Simulation summary

Within r2SCAN+rVV10, GaInBa$_{2}$Se$_{5}$ (Cmc2$_{1}$) is found to have an rms vibrational amplitude of barium along a single axis at T = 0 K of 0.041 Å, an rms vibrational amplitude of indium along a single axis at T = 0 K of 0.044 Å, an rms vibrational amplitude of gallium along a single axis at T = 0 K of 0.046 Å and an rms vibrational amplitude of selenium along a single axis at T = 0 K of 0.046 Å.
Ta$_{3}$LiO$_{8}$ (C2/c) was studied in r2SCAN, where its rms vibrational amplitude of lithium along a single axis at T = 0 K equals 0.099 Å.
Within r2SCAN+U, Sr2MnMoO6 (I4/m) is found to have an rms vibrational amplitude of strontium along a single axis at T = 0 K of 0.041 Å, an rms vibrational amplitude of manganese along a single axis at T = 0 K of 0.037 Å, an rms vibrational amplitude of molybdenum along a single axis at T = 0 K of 0.031 Å and an rms vibrational amplitude of oxygen along a single axis at T = 0 K of 0.061 Å.
MnMg$_{4}$Te$_{4}$S (I$\bar{4}$) was studied in r2SCAN+rVV10, where its rms vibrational amplitude of magnesium along a single axis at T = 0 K equals 0.063 Å, its rms vibrational amplitude of manganese along a single axis at T = 0 K equals 0.053 Å, its rms vibrational amplitude of tellurium along a single axis at T = 0 K equals 0.044 Å and its rms vibrational amplitude of sulfur along a single axis at T = 0 K equals 0.056 Å.
defect chalcopyrite cobalt thiogallate was studied in r2SCAN, where its rms vibrational amplitude of cobalt along a single axis at T = 0 K equals 0.046 Å, its rms vibrational amplitude of gallium along a single axis at T = 0 K equals 0.043 Å and its rms vibrational amplitude of sulfur along a single axis at T = 0 K equals 0.051 Å.
Within r2SCAN+rVV10, arsenic dioxide (P$\bar{1}$) is found to have an rms vibrational amplitude of arsenic along a single axis at T = 0 K of 0.038 Å and an rms vibrational amplitude of oxygen along a single axis at T = 0 K of 0.059 Å.
Within r2SCAN, Mg2Si2As3P (C2) is found to have an rms vibrational amplitude of magnesium along a single axis at T = 0 K of 0.060 Å, an rms vibrational amplitude of silicon along a single axis at T = 0 K of 0.049 Å, an rms vibrational amplitude of arsenic along a single axis at T = 0 K of 0.043 Å and an rms vibrational amplitude of phosphorus along a single axis at T = 0 K of 0.050 Å.
Within r2SCAN, MgCu$_{2}$SiSe$_{2}$S$_{2}$ (Fmm2) is found to have an rms vibrational amplitude of copper along a single axis at T = 0 K of 0.054 Å, an rms vibrational amplitude of magnesium along a single axis at T = 0 K of 0.062 Å, an rms vibrational amplitude of silicon along a single axis at T = 0 K of 0.048 Å, an rms vibrational amplitude of selenium along a single axis at T = 0 K of 0.043 Å and an rms vibrational amplitude of sulfur along a single axis at T = 0 K of 0.051 Å.
Within r2SCAN+rVV10, Al2Se3 (Imm2) is found to have an rms vibrational amplitude of aluminum along a single axis at T = 0 K of 0.053 Å and an rms vibrational amplitude of selenium along a single axis at T = 0 K of 0.045 Å.
Ag4HgGe2S7 (Cc) was studied in r2SCAN, where its rms vibrational amplitude of silver along a single axis at T = 0 K equals 0.058 Å, its rms vibrational amplitude of mercury along a single axis at T = 0 K equals 0.050 Å, its rms vibrational amplitude of germanium along a single axis at T = 0 K equals 0.043 Å and its rms vibrational amplitude of sulfur along a single axis at T = 0 K equals 0.056 Å.
Within r2SCAN+rVV10, (NH4)2C2O4·H2O (P21212) is found to have an rms vibrational amplitude of carbon along a single axis at T = 0 K of 0.061 Å, an rms vibrational amplitude of hydrogen along a single axis at T = 0 K of 0.137 Å, an rms vibrational amplitude of oxygen along a single axis at T = 0 K of 0.075 Å and an rms vibrational amplitude of nitrogen along a single axis at T = 0 K of 0.074 Å.
Within r2SCAN, ZnGeAsP (Cc) is found to have an rms vibrational amplitude of zinc along a single axis at T = 0 K of 0.046 Å, an rms vibrational amplitude of germanium along a single axis at T = 0 K of 0.040 Å, an rms vibrational amplitude of arsenic along a single axis at T = 0 K of 0.040 Å and an rms vibrational amplitude of phosphorus along a single axis at T = 0 K of 0.047 Å.
rubidium hexafluorotitanate (P6$_{3}$mc) was studied in r2SCAN, where its rms vibrational amplitude of rubidium along a single axis at T = 0 K equals 0.053 Å, its rms vibrational amplitude of titanium along a single axis at T = 0 K equals 0.047 Å and its rms vibrational amplitude of fluorine along a single axis at T = 0 K equals 0.075 Å.
Within r2SCAN+rVV10, Sr$_{2}$GeSe$_{2}$S$_{2}$ (Ama2) is found to have an rms vibrational amplitude of strontium along a single axis at T = 0 K of 0.047 Å, an rms vibrational amplitude of germanium along a single axis at T = 0 K of 0.041 Å, an rms vibrational amplitude of selenium along a single axis at T = 0 K of 0.046 Å and an rms vibrational amplitude of sulfur along a single axis at T = 0 K of 0.054 Å.
Within r2SCAN+U, CoV5O12 (P1) is found to have an rms vibrational amplitude of cobalt along a single axis at T = 0 K of 0.044 Å, an rms vibrational amplitude of vanadium along a single axis at T = 0 K of 0.041 Å and an rms vibrational amplitude of oxygen along a single axis at T = 0 K of 0.065 Å.
bismuth oxysulfide (Pnnm) was studied in r2SCAN, where its rms vibrational amplitude of bismuth along a single axis at T = 0 K equals 0.035 Å, its rms vibrational amplitude of oxygen along a single axis at T = 0 K equals 0.057 Å and its rms vibrational amplitude of sulfur along a single axis at T = 0 K equals 0.065 Å.